[PBEsol] Al2Ga2PAs2Sb (Amm2), 1 + 1 superlattice (remark: doubtful: the gap is so narrow that the bands may be inverted): mean electron mass = 0.06 electron masses